1. gas-phase ion-pair dissociation e⁻ + GaCl2(OH) → GaCl(OH)⁺ + Cl⁻ + e⁻: r²SCAN-D4//ωB97X-D3(BJ) (remark: not checked against measurements) thermochemical threshold energy at 0 K 8.67 eV